When InAlPSb in Pmm2, orthorhombic is calculated with r²SCAN+D4, the average volume per atom is 27 A^3/atom.
We ran r²SCAN+rVV10 on Cu$_{2}$CdTiS$_{2}$Se$_{2}$ in Fmm2, orthorhombic and found that its enthalpy of formation is -0.8 eV atom⁻¹.
We ran HSE06 on PbSnSSe in P2/m (-0.5% uniaxial strain along [100]) and found that its total energy per atom referenced to zero strain is 0.228 meV atom⁻¹ and its uniaxial stress σ (positive in tension) is -0.562 GPa.
When Sn$_{2}$GePb$_{5}$ in Cmm2, orthorhombic (+3% biaxial strain in (001), no Poisson relaxation) is calculated with r2SCAN, the mean NN distance is 2.875 angstrom, the smallest first-neighbour distance of germanium is 2.778 angstrom and the maximum distance from Ge to its first-shell neighbors is 2.849 angstrom.